Calculated properties

formula & symmetry & functional & copper electric field gradient (V$_{zz}$) [×10²¹ V/m²] & (V$_{xx}$ − V$_{yy}$)/V$_{zz}$ at the Cu site & absolute value of the nuclear quadrupole coupling constant of copper [MHz] & highest-frequency Cu NQR line [MHz] \\
\hline
copper gold fluoride (CuAu$_2$F$_8$) & P$\bar{1}$ & r²SCAN+U+rVV10 & 23.5 & 0.68 & 125 & 67.3 \\